Compound & Space group & System & Theory & E_surf [J/m2] \\
\hline
(100) As1 In2 N1 surface & Pmn21, no. 31 & thickness t = 5.8 Å & GGA-PBE & 0.48 \\